RPBE gives RuAl(110) / SiO2(0001) α-quartz (O-terminated) coincidence interface containing interstitial F (A = 1.26 nm² per solute, coincidence lattice of 10:6 surface meshes, azimuthal rotation 0°, SiO2 strained by 1.1% and -1%) (remark: not checked against measurements; an idealized interface, with no sites tried inside the SiO2; the partner has distorted; the host has moments that may be an artifact; the interface was relaxed in a higher electronic state) an interstitial segregation energy from bulk RuAl at the lowest-energy segregation site (negative if exothermic) of -4.94 eV.